At the BLYP level, Ti<sub>2</sub>HfZrSi<sub>4</sub> in Pmmm, #47 shows a theoretical VBM–CBM gap of 0.00 eV.
At the DFT-LDA level, LaTe<sub>3</sub> in Cmcm, #63 (uniaxial [010] strain of +1%) shows a mean atomic volume of 31.4 Å³ per atom.
According to DFT (r2SCAN), Hf<sub>2</sub>CP in R-3m, #166 (remark: doubtful: it includes the strain energy of another functional's geometry) has a formation enthalpy of -1.24 eV/atom.
At the DFT (r2SCAN) level, GaAlAg<sub>2</sub>Se<sub>4</sub> in I-4, #82 shows a lowest zone-center optical phonon frequency (negative if imaginary) of 26.34 1/cm.